Computed values

Compound, Symmetry, System, Theory, Remark, Result
6-atom niobium nucleus on clean θ-TaN(0001) (Ta-terminated), -, "minimum-energy configuration found, non-reacted with the surface", r²SCAN+rVV10, "this method missed its lab check; a larger cell may hold a lower, longer shape; the program warned about an electronic state; the slab's magnetism may be an artefact", binding energy per atom against isolated adatoms (positive if bound) 0.36 eV; energy to detach one atom as an isolated adatom 0.47 eV; energy per atom relative to the bulk metal 0.26 eV; binding energy per atom against free atoms (positive if bound) 6.50 eV; energy to split into adsorbed clusters of 4 and 2 atoms 0.31 eV; energy to split into adsorbed clusters of 3 and 3 atoms 0.76 eV
adlayer of HfCp on Hf/N-terminated HfN(100), -, cell cross-section 1.54 nm^2, rev-vdW-DF2, -, work function (0.6 per nm²) 3.29 eV; mean Bader charge per adsorbate (0.6 per nm²) 0.21 e; work function (2.6 per nm²) 3.20 eV; mean Bader charge per adsorbate (2.6 per nm²) 0.14 e; work function (3.9 per nm²) 2.99 eV; mean Bader charge per adsorbate (3.9 per nm²) 0.09 e
the aqueous cleavage of the Ge-Ge bond of GeH(GeH3)2-GeH3 (a cluster model of germanium) by water (helped by H3PO4), -, "3 further explicit waters, etchant at 1 mol/L, direct path with no adduct", r²SCAN-D4/SMD//B3LYP-D4, "this method missed its lab check; no saddle was found, so a constrained structure stands in for it", "Gibbs energy of the first transition state relative to the separated reactants (Ge-O forms and Ge-Ge breaks, 25 °C) 186.1 kJ/mol"
amorphous In-Ga-Zn oxide (In:Ga:Zn = 2:1:3), -, "Zn atom (bonded to 4 O; 3.43 Å from the defect) at interstitial H (charge -1; as a hydroxyl; nearest metals Zn at 2.3 Å, In at 2.5 Å, Zn at 2.6 Å, In at 2.8 Å and In at 2.8 Å)", DFT-r2SCAN, "such values missed their lab check; a learned potential made the glass; it may ionize in a larger cell; metals trap two of the electrons, and in HSE06 such forms are almost never as stable as charge +1", quadrupole coupling C_Q of ⁶⁷Zn 12.5 MHz; field-gradient asymmetry η 0.38
"hydroxylated α-Al2O3(1-102), with 4.1 terminal OH and 4.1 bridging OH per nm², after adsorbing 0.8 HF per nm²", -, "reaction HF(g) → HF(surface, split or whole), 1.22 nm^2 surface supercell", RPBE//r²SCAN+rVV10, not checked against measurements; the starting surface has a lower form, mean reaction energy (from zero up to this coverage) -1.81 eV
diamond cubic Si, Fd-3m, "Pt on Si's site next to Te on Si's site, charge +2, atom: Te with 3 Si at 2.57 to 2.59 Å and 1 Pt at 2.59 Å, part of the defect", r²SCAN ΔSCF, "such values missed their lab check, which had only other elements; one k-point can split like atoms by about 0.3 eV", core-level Te 3d binding-energy shift (relative to Te on Si's site at charge +2) -0.54 eV; initial-state part of the Te 3d shift (relative to Te on Si's site at charge +2) -0.57 eV; final-state (screening) part of the Te 3d shift (relative to Te on Si's site at charge +2) 0.03 eV
Ga₂O₃ in the amorphous phase, -, "O atom (bonded to 3 Ga; 2.69 Å from the defect) at an O vacancy holding one H (charge +1; as H on metal; the missing O was bonded to 3 Ga; nearest metals Ga at 1.8 Å, Ga at 2.1 Å, Ga at 2.4 Å, Ga at 3.2 Å and Ga at 3.5 Å)", LAK on r²SCAN geometries, such values missed their lab check; a learned potential made the glass, quadrupole coupling C_Q of ¹⁷O 4.44 MHz
wurtzite gallium nitride, No. 186, "P–Be complex (P_{N}–Beᵢ), charge +2, Cs symmetry, local vibrational mode: the 3rd highest of 6, mostly of atoms other than the defect's Be, in a phonon gap", RPBE at r²SCAN's lattice, "its lab check passed, but had no case like this", harmonic wavenumber 497 cm-1
a-InGaZnO (In:Ga:Zn = 10:1:1), -, "O atom (bonded to 3 In and 1 Zn; 3.31 Å from the defect) at an O vacancy (charge 0; the missing O was bonded to 4 In; nearest metals In at 1.7 Å, In at 2.0 Å, In at 2.5 Å, In at 2.9 Å and Zn at 3.7 Å)", LAK on r²SCAN geometries, such values missed their lab check; a learned potential made the glass, quadrupole coupling C_Q of ¹⁷O -1.46 MHz
surface reaction AlH₃F* + RuF₄* ⟶ RuHF₄* + AlH₂F* on the Al/Ru-terminated RuAl(110) slab, -, -, harmonic transition-state theory on r²SCAN+rVV10//rev-vdW-DF2, "the same calculation in rev-vdW-DF2 missed its lab check on barriers; the energy of spin polarization is rev-vdW-DF2's; the path may rise further; only an estimate, as no saddle converged; the slab's lower magnetic state isn't used; further bonds break past the saddle", "log10 of the forward rate constant in s⁻¹ (200 °C, per site at unit coverages) 13.0; log10 of the forward rate constant in s⁻¹ (300 °C, per site at unit coverages) 13.1; log10 of the forward rate constant in s⁻¹ (400 °C, per site at unit coverages) 13.1"
Si on the Al site at the coincidence interface between IrAl(110) and O-terminated α-quartz SiO₂(0001), -, "one impurity atom per 1.27 nm², near-coincidence match of 10:6 surface cells, in-plane rotation 0°, misfit accommodated by straining SiO₂ 1.4% and -0.6%", DFT-PBEsol, "the same calculation in r2SCAN missed its lab check; an idealized interface, with no sites tried inside the SiO2; the partner has distorted; the conductor would break within itself first; the fracture surfaces are metastable; the bare oxygen-rich face may have a lower form", Rice-Wang change in the work of separation per solute atom (negative if embrittling) (solute on the IrAl fracture surface) -0.38 eV
Ge–O bond cleavage in GeH(SiH₃)₂-OH (a cluster model of SiGe) by H₂O₂ in aqueous solution with the reagent's O–O bond left intact, -, "reactants plus 3 explicit H2O, etchant conc. 1 M, direct non-adduct route", ωB97M-V/SMD//B3LYP-D4, this method missed its lab check, "Gibbs energy barrier at 25 °C (largest rise from the reactants or any minimum reached first) 87.7 kJ/mol; log10 of the Eyring rate per bond in s⁻¹ (25 °C, 1 mol/L of etchant) -2.6; log10 of the second-order Eyring rate constant per bond in L mol⁻¹ s⁻¹ (25 °C, dilute limit) -2.6"
a free-standing (101) film of 8 cation layers cut from polar orthorhombic (Pca21) Hf0.5Zr0.5O2, -, "polar axis c, Hf and Zr in alternate planes, with 3 × (O added as a peroxide) on each face per 37 Å² cell", r²SCAN+rVV10, not checked against measurements, mean bond length of peroxide O bound to 3 cations (at the polarization's negative face) 2.17 Å; mean Bader charge of peroxide O bound to 3 cations (at the polarization's negative face) -0.79 e
the reaction AlH2(Me-amd)* → AlH2* + Me-amd* on Al-terminated NiAl(100), -, "Me-amd: N,N'-dimethylacetamidinate", harmonic transition-state theory on optB88-vdW//rev-vdW-DF2, "the same calculation in rev-vdW-DF2 missed its lab check on barriers; the barrier may be far too high, as the path may not begin at the reactant's lowest pose", "log10 of the forward rate constant in s⁻¹ (200 °C) 4.9; log10 of the forward rate constant in s⁻¹ (300 °C) 6.5; log10 of the forward rate constant in s⁻¹ (400 °C) 7.7; log10 of the backward rate constant in s⁻¹ (300 °C, per site at unit coverages) 6.6; log10 of the reaction probability per collision from the gas (300 °C) 0.0"
gas-phase abstraction Cu(P(CH3)3)(acac) + Cl → Cu(CH3C(O)CHC(CH2)O)(P(CH3)3) + HCl, -, acac: acetylacetonate, PW6B95-D3(BJ)//ωB97X-D3(BJ), the same calculation in ωB97M-V missed its lab check on activation energies, "activation enthalpy at 298 K (from separated reactants, doublet path) -38.5 kJ/mol"
hydroxylated w-ZnO(0001) with a bridging OH coverage of 5.6 nm⁻², -, "O atom (in C5H13InNO; bonded to H and In, and to Zn of the surface; accepting an H bond from O) of the adsorbed product of the step O-InMe(dmp)* + H2O → O-In(OH)(dmp)* + CH4 (earlier: InMe2(dmp) binds at O-H and loses Me as CH4; dmp = 3-dimethylaminopropyl), surface coverage 0.92 nm⁻²", r²SCAN ΔSCF on r²SCAN+rVV10 geometries, "its lab check passed, but had no case like this; the slab has an unscreened polarization field; the slab's own field lowers the top's lines by roughly 0.2 eV against the substrate's; the product may have lower forms", "core-level O 1s binding energy (from the vacuum level of the adsorbate-free surface, calibrated to one measured line) 534.07 eV; core-level O 1s binding-energy shift (relative to the substrate's own line) 0.79 eV; initial-state part of the O 1s shift (relative to the substrate's own line) -0.15 eV"